Crystal; Space group; Case; Theory; Remark; Result
SrLuAl4Ge4; P2/m; -; PBE; -; "shortest Al nearest-neighbour distance 2.541 Å; longest Al–neighbour distance in the first coordination sphere 2.637 Å"
scandium indium aluminum nitride (Sc₂InAl₃N₆); Amm2; (001) plane strained biaxially by -2%; PBE; doubtful; "shortest Al nearest-neighbour distance 2.001 Å; longest Al–neighbour distance in the first coordination sphere 2.403 Å; (001) out-of-plane strain 1.997 %"
indium gallium aluminum oxide (InGa₂AlO₆); Cm; -; PBE; -; "shortest Al nearest-neighbour distance 1.913 Å; longest Al–neighbour distance in the first coordination sphere 2.092 Å"
AgAl₃ intermetallic; C2/m; -; PBEsol; -; "shortest Al nearest-neighbour distance 2.737 Å; longest Al–neighbour distance in the first coordination sphere 2.921 Å"